DFT results

Formula	Symmetry	Case	Method	Remark	Result
diamond cubic Si	Fd-3m	Tl on Si's site	r2SCAN, against HSE06's band edges	-	acceptor ionization energy ΔEA from the valence band edge 0.29 eV; deepest defect transition level, from the nearer of the VBM and CBM 0.29 eV
NiSbSe	P213	(100) surface	r2SCAN	-	COOH adsorption energy (r2SCAN) -0.51 eV; HCOO adsorption energy (r2SCAN) -0.92 eV; ΔEad(COOH) − ΔEad(HCOO) from DFT with r²SCAN 0.409 eV
Zr6O2N	Pnnm, #58	-	r2SCAN	-	net magnetization 0.00 Bohr magnetons per atom
CoTcHf2	Fm-3m, #225	-	r2SCAN	-	mass density 12.93 g/cm3; E_compound − E_competing phases -13 meV atom⁻¹; E_coh 6.42 eV atom⁻¹; electronic DOS g(EF) 0.33 per eV per atom
Al14Sr12O33	I-4, #82	S interstitial defect	r2SCAN, against HSE06's band edges	-	donor CTL below the CB minimum 1.99 eV; acceptor ionization energy ΔEA from the valence band edge 1.46 eV; deepest defect transition level, from the nearer of the VBM and CBM 1.38 eV
Mn3Al4	I4/mmm	-	revTPSS	the magnetic order is undecided	net magnetization 0.07 Bohr magnetons per atom
YLa3O6	R-3, #148	-	r2SCAN	-	depth of the in-gap state of the self-trapped hole 1.23 eV; self-trapping energy EST of a hole 0.516 eV
geikielite (TiMgO3)	-	(01-12) slab	r2SCAN+U	-	surface energy per unit area 1.36 J/m^2
Rh4Sb3Te5	R3, #146	(10-11) slab	PET-MAD, on structures that it relaxed and DFT didn't	on the SbTe side of (10−11), C next to Rh, O to Sb	activation energy for dissociative chemisorption of CO2(g) (ML potential energies and geometries) 1.23 eV; CO2 dissociation barrier from the adsorbed state, with energies and relaxed structures from a machine-learned interatomic potential 1.47 eV; transition-state energy for CO2 dissociation (MLIP energies and geometries) 1.23 eV; dissociative adsorption energy of CO2 with fragments on neighboring sites, relaxed and evaluated with a machine-learned potential 0.83 eV
ZnPSeS2	C2/m, #12	-	r2SCAN	-	K0 24 GPa
CsCu2VSe4	Ama2	-	r2SCAN+rVV10	-	formation energy from the elements -0.85 eV atom⁻¹
inverse Heusler CoMn2Si	-	-	r2SCAN	-	maximum magnetic moment on an individual atom 3.08 μ_B; volume magnetization μ0M 0.78 T; magnitude of the spin polarization at the Fermi level 100 %
TlAgS	Pnma	(100) surface	r2SCAN	-	surface energy per unit area 0.22 J/m^2
Cu2FeSc8	C2/m, #12	-	r2SCAN	-	formation energy from the elements -0.11 eV atom⁻¹
SnCu2SeS2	Cmc21, #36	-	r2SCAN	-	formation energy from the elements -0.39 eV atom⁻¹
Zr30N36Cl	Cm, #8	nonmagnetic calculation	r2SCAN	-	mass density 6.28 g/cm3; E_coh 6.92 eV atom⁻¹; electronic DOS g(EF) 0.201 per eV per atom
antiperovskite SnY3C	-	-	r2SCAN	-	K0 87 GPa
Ga2GeO5	P-1, #2	-	HSE06	-	calculated smallest valence-to-conduction band separation at the same k-point 4.76 eV
Pd6LiTe	I4/mmm, #139	-	r2SCAN	-	shear elastic modulus 39 GPa; elastic modulus 108 GPa
ZnSr2TeO6	C2/m, #12	-	r2SCAN+rVV10	-	Wulff shape elongation 1.01; flatness of the equilibrium crystal habit 1.06; largest {hkl} Wulff area fraction 23 %; average surface energy of the equilibrium crystal shape 1.36 J/m^2; formation energy E_f of 5 nm NPs -2.175 eV atom⁻¹; sphericity Ψ of the equilibrium particle shape 0.952
Sc3InS6	R3	-	HSE06	-	calculated smallest valence-to-conduction band separation at the same k-point 2.83 eV
In3Rh4Mn	P4/mmm, #123	-	r2SCAN+rVV10	-	formation energy from the elements -0.54 eV atom⁻¹
MgY2Te4	Imma, #74	-	the study of doping limits (r2SCAN+rVV10, against HSE06's band edges)	-	p-type Fermi-level pinning energy above the valence-band maximum 0.46 eV; EC − EF at the n-type doping limit -0.28 eV; min(n-type doping limit below CBM, p-type doping limit above VBM) -0.28 eV
rhombohedral Al4C3	R-3m, #166	B atom occupying a C lattice site	a hydrogen-like model (on r2SCAN+rVV10's band mass)	a hydrogen-like estimate	deepest defect transition level, from the nearer of the VBM and CBM 0.09 eV; EA − EV of the dopant 0.09 eV
Sn2Rh2Hf	I4/mmm, #139	-	r2SCAN	-	formation energy from the elements -0.52 eV atom⁻¹
GaZr3O	Cmcm, #63	-	r2SCAN	-	Wulff shape elongation 1.11; flatness of the equilibrium crystal habit 1.07; largest {hkl} Wulff area fraction 33 %; average surface energy of the equilibrium crystal shape 1.748 J/m^2; formation energy E_f of 5 nm NPs -1.267 eV atom⁻¹; sphericity Ψ of the equilibrium particle shape 0.94
clinopyroxene CoCaGe2O6	-	-	a search for hops corrected in HSE06 (with a learned potential, which alone relaxed some or all structures)	-	copper interstitial migration energy along the most favorable pathway (HSE06) 0.487 eV
Ta8SnZn15N24	P1, #1	-	HSEsol	-	calculated energy gap 1.49 eV
Na2GeTeO6	R3, #146	-	r2SCAN	-	K0 94 GPa
GaDy3O6	Cmc21, #36	-	HSE06	4f levels left out	calculated energy gap 5.35 eV
inverse perovskite SnCa3O	-	-	r2SCAN	-	K0 60 GPa
MoSc2O6	P321, #150	-	r2SCAN+rVV10	-	formation energy from the elements -3.14 eV atom⁻¹